First-principles data

Nb6NiCu (I4/mmm) by WC → DOS within ~0.2 eV of EF 1.078 states/eV per atom
SrAuIn(100) surface (Pnma, orthorhombic), film 11.5 angstroms in thickness by GGA-PBEsol → DOS within ~0.2 eV of EF 0.608 states/eV per atom
θ-CuGa2 (P4/mmm), (001) surface, 11.5 Å film by r²SCAN → DOS within ~0.2 eV of EF 0.387 states/eV per atom
Hf2PdSi2 (C2/m, monoclinic) by HISS → DOS within ~0.2 eV of EF 0.288 states/eV per atom
BaPdAg2(11-20) surface (R-3m, rhombohedral), film 9.3 angstroms in thickness by LDA → DOS within ~0.2 eV of EF 0.480 states/eV per atom
TiSnSe2Te2 (P2/m, monoclinic) by HSE03+SOC → DOS within ~0.2 eV of EF 0.256 states/eV per atom
YNi4ZnSn2(11-20) surface (R-3m, rhombohedral), film 6.3 angstroms in thickness by r²SCAN (remark: doubtful) → DOS within ~0.2 eV of EF 0.570 states/eV per atom
Nb2IrCo3(10-10) surface (P63/mmc, hexagonal), film 4.1 angstroms in thickness by HSE12s (remark: doubtful: the cells may be in different spin or electronic states, so their differences needn't come from the stated change) → DOS within ~0.2 eV of EF 0.548 states/eV per atom